HSE12 run on Sc4AgAuHgAl (space group C2/m, monoclinic) (remark: doubtful: it includes the strain energy of another functional's geometry) finished: ΔE_mix vs. R-3m Sc4Ag2HgAl and R-3m Sc4Au2HgAl = -3.546 meV atom⁻¹